Calculated properties

HSE06 predicts that the Ta-C pair (Ta_Hf–C_O) in ferroelectric orthorhombic hafnia (charge 0, spin 1/2, on the O site with 3 Hf at a mean 2.10 Å, about C1 symmetry, nucleus: O with 3 Hf at 2.14 to 2.24 Å and 1 Ta at 2.21 Å, 2.74 Å from the atom with the most spin) (remark: this charge is never the stable one; the electron may be partly the host's own) has a ¹⁷O hyperfine coupling (Axx + Ayy + Azz)/3 of -21.2 MHz, an electron–nuclear dipolar coupling constant T for ¹⁷O (A∥ = A_iso + 2T) of -6.04 MHz, a quadrupolar coupling constant χ of oxygen-17 of -2.21 MHz, an electric field gradient asymmetry parameter of 0.25, a site spin magnetisation (Voronoi-cell integration) of 0.043 electrons and an integrated s spin density inside the atomic PAW sphere of 0.003 electrons.

r²SCAN on HSE06 geometries predicts that the S-Fe pair (S_O–Fe_Ga) in beta-gallium(III) oxide (C2/m, no. 12) (charge 0, spin 5/2, on the O site with 3 Ga at a mean 1.91 Å and the Ga site with 6 O at a mean 2.00 Å, about C1 symmetry, nucleus: O with 3 Ga at 1.86 to 2.10 Å and 1 Fe at 2.01 Å, 2.01 Å from the atom with the most spin) (remark: in a test radical the isotropic part was over 25% off the all-electron value) has a ¹⁷O hyperfine coupling (Axx + Ayy + Azz)/3 of -10.6 MHz and an electron–nuclear dipolar coupling constant T for ¹⁷O (A∥ = A_iso + 2T) of -2.66 MHz.

HSE06 gives Hf on Al's site next to a vacancy of Al in alpha-Al2O3 (R-3c) (charge -3, spin 1/2, about C1 symmetry, nucleus: O with 3 Al at 1.84 to 1.91 Å and 1 Hf at 2.11 Å, 2.11 Å from the atom with the most spin) a ¹⁷O hyperfine coupling (Axx + Ayy + Azz)/3 of 2.29 MHz, an electron–nuclear dipolar coupling constant T for ¹⁷O (A∥ = A_iso + 2T) of -5.69 MHz, a quadrupolar coupling constant χ of oxygen-17 of 2.66 MHz, an electric field gradient asymmetry parameter of 0.85, a site spin magnetisation (Voronoi-cell integration) of 0.072 electrons and a net p-electron spin within the atom's projector augmented-wave sphere of 0.013 electrons.

HSE06 predicts that the N-F pair (N_O–F_O) in C-type yttria (charge -1, spin 1/2, about C1 symmetry, nucleus: O with 4 Y at 2.21 to 2.30 Å, 4.56 Å from the atom with the most spin) (remark: this charge is never the stable one) has a ¹⁷O hyperfine coupling (Axx + Ayy + Azz)/3 of -15.8 MHz, an electron–nuclear dipolar coupling constant T for ¹⁷O (A∥ = A_iso + 2T) of -3.53 MHz, a site spin magnetisation (Voronoi-cell integration) of 0.068 electrons, an integrated s spin density inside the atomic PAW sphere of 0.002 electrons and a net p-electron spin within the atom's projector augmented-wave sphere of 0.014 electrons.

DD-PBE0 on HSE06 geometries gives the Y-Nb pair (Y_Zr–Nb_Zr) in monoclinic zirconium dioxide (charge -1, spin 1/2, about C1 symmetry, nucleus: O with 3 Zr at 2.12 to 2.29 Å and 1 Nb at 2.20 Å, 2.2 Å from the atom with the most spin) a ¹⁷O hyperfine coupling (Axx + Ayy + Azz)/3 of 0.48 MHz, an electron–nuclear dipolar coupling constant T for ¹⁷O (A∥ = A_iso + 2T) of -3.29 MHz and a site spin magnetisation (Voronoi-cell integration) of 0.029 electrons.

DD-PBE0 on HSE06 geometries predicts that Mn on Sn's site in rutile SnO2 (P42/mnm) (charge 0, spin 3/2, about D2h symmetry, nucleus: O with 1 Mn at 1.94 Å and 2 Sn at 2.08 to 2.09 Å, 1.94 Å from the atom with the most spin, mean of 4 alike) has a ¹⁷O hyperfine coupling (Axx + Ayy + Azz)/3 of 1.09 MHz, an electron–nuclear dipolar coupling constant T for ¹⁷O (A∥ = A_iso + 2T) of 3.46 MHz, a quadrupolar coupling constant χ of oxygen-17 of 7.14 MHz and a site spin magnetisation (Voronoi-cell integration) of -0.011 electrons.

DD-PBE0 on HSE06 geometries predicts that the Na-N pair (Na_Zn–N_O) in zinc oxide (charge +2, spin 1, about C1 symmetry, nucleus: O with 1 N at 1.25 Å, 1 Zn at 2.11 Å and 1 Na at 2.21 Å, 1.25 Å from the atom with the most spin) has a ¹⁷O hyperfine coupling (Axx + Ayy + Azz)/3 of -26.2 MHz, an electron–nuclear dipolar coupling constant T for ¹⁷O (A∥ = A_iso + 2T) of 28.1 MHz, a quadrupolar coupling constant χ of oxygen-17 of -7.12 MHz and a site spin magnetisation (Voronoi-cell integration) of 0.601 electrons.

DD-PBE0 on HSE06 geometries gives a substitutional Fe impurity at the La site (Fe_La) in A-lanthana (charge +1, spin 3, about Cs symmetry, nucleus: O with 1 Fe at 1.92 Å and 3 La at 2.37 Å, 1.92 Å from the atom with the most spin) a ¹⁷O hyperfine coupling (Axx + Ayy + Azz)/3 of -9.86 MHz, an electron–nuclear dipolar coupling constant T for ¹⁷O (A∥ = A_iso + 2T) of -2.43 MHz, a quadrupolar coupling constant χ of oxygen-17 of -2.16 MHz and a site spin magnetisation (Voronoi-cell integration) of 0.192 electrons.

HSE06 predicts that N on O's site next to Na on Mg's site in MgO (Fm-3m) (charge 0, spin 1, about C2v symmetry, nucleus: O with 6 Mg at 2.09 to 2.11 Å, 3.01 Å from the atom with the most spin, mean of 2 alike) has a ¹⁷O hyperfine coupling (Axx + Ayy + Azz)/3 of 1.30 MHz, an electron–nuclear dipolar coupling constant T for ¹⁷O (A∥ = A_iso + 2T) of -0.15 MHz, a quadrupolar coupling constant χ of oxygen-17 of -0.31 MHz, an electric field gradient asymmetry parameter of 0.87, a site spin magnetisation (Voronoi-cell integration) of -0.003 electrons and a net p-electron spin within the atom's projector augmented-wave sphere of -0.002 electrons.

PBEsol on HSE06 geometries gives the Al-Al pair (Al_Ge–Al_Ge) in rutile germania (P42/mnm, no. 136) (charge -1, spin 1/2, about Cs symmetry, nucleus: O with 2 Ge at 1.86 to 1.87 Å and 1 Al at 1.87 Å, 2.65 Å from the atom with the most spin, mean of 2 alike) a ¹⁷O hyperfine coupling (Axx + Ayy + Azz)/3 of -2.24 MHz, an electron–nuclear dipolar coupling constant T for ¹⁷O (A∥ = A_iso + 2T) of -6.58 MHz, a quadrupolar coupling constant χ of oxygen-17 of 5.82 MHz and a site spin magnetisation (Voronoi-cell integration) of 0.039 electrons.

PBEsol on HSE06 geometries gives Mn on Ti's site in rutile TiO2 (P42/mnm) (charge +1, spin 2, about C1 symmetry, nucleus: O with 1 Mn at 1.86 Å and 2 Ti at 1.95 to 1.96 Å, 1.86 Å from the atom with the most spin) (remark: a lower, rearranged state exists) a ¹⁷O hyperfine coupling (Axx + Ayy + Azz)/3 of 1.73 MHz, an electron–nuclear dipolar coupling constant T for ¹⁷O (A∥ = A_iso + 2T) of 1.45 MHz, a quadrupolar coupling constant χ of oxygen-17 of -3.22 MHz and a site spin magnetisation (Voronoi-cell integration) of 0.039 electrons.

DD-PBE0 on HSE06 geometries predicts that a substitutional Mo impurity at the Ti site (Mo_Ti) in tetragonal STO (I4/mcm, no. 140) (charge +1, spin 1/2, about C1 symmetry, nucleus: O with 1 Ti at 1.91 Å, 1 Mo at 2.02 Å and 2 Sr at 2.71 to 2.74 Å, 2.02 Å from the atom with the most spin) (remark: some of the distortion may be the host's own) has a ¹⁷O hyperfine coupling (Axx + Ayy + Azz)/3 of 2.20 MHz, an electron–nuclear dipolar coupling constant T for ¹⁷O (A∥ = A_iso + 2T) of -4.01 MHz, a quadrupolar coupling constant χ of oxygen-17 of -1.65 MHz and a site spin magnetisation (Voronoi-cell integration) of 0.036 electrons.

DD-PBE0 on HSE06 geometries predicts that a substitutional La impurity at the Zr site (La_Zr) in zirconium silicate (I41/amd, no. 141) (charge 0, spin 1/2, about C1 symmetry, nucleus: O with 1 Si at 1.64 Å and 2 Zr at 2.14 to 2.28 Å, 2.72 Å from the atom with the most spin) (remark: the defect's images may have set the spin's place) has a ¹⁷O hyperfine coupling (Axx + Ayy + Azz)/3 of -5.11 MHz, an electron–nuclear dipolar coupling constant T for ¹⁷O (A∥ = A_iso + 2T) of -2.16 MHz, a quadrupolar coupling constant χ of oxygen-17 of 3.19 MHz and a site spin magnetisation (Voronoi-cell integration) of 0.011 electrons.

r²SCAN on HSE06 geometries gives W on Hf's site in HfZrO4 (Pc) (polar orthorhombic phase, Hf and Zr in alternate (001) planes, charge -2, spin 1, about C1 symmetry, nucleus: O with 1 Hf at 2.10 Å, 1 W at 2.10 Å and 2 Zr at 2.14 to 2.20 Å, 2.1 Å from the atom with the most spin) (remark: this charge is never the stable one; in a test radical the isotropic part was over 25% off the all-electron value) a ¹⁷O hyperfine coupling (Axx + Ayy + Azz)/3 of -1.46 MHz and an electron–nuclear dipolar coupling constant T for ¹⁷O (A∥ = A_iso + 2T) of 1.92 MHz.

DD-PBE0 on HSE06 geometries predicts that Hf on In's site next to Mg on In's site in bixbyite In2O3 (Ia-3) (charge +1, spin 1/2, on the In site with 6 O at a mean 2.18 Å and the In site with 6 O at a mean 2.19 Å, about C1 symmetry, nucleus: O with 4 In at 2.13 to 2.32 Å, 2.66 Å from the atom with the most spin) has a ¹⁷O hyperfine coupling (Axx + Ayy + Azz)/3 of -15.9 MHz, an electron–nuclear dipolar coupling constant T for ¹⁷O (A∥ = A_iso + 2T) of -20.9 MHz, a quadrupolar coupling constant χ of oxygen-17 of -1.83 MHz and a site spin magnetisation (Voronoi-cell integration) of 0.120 electrons.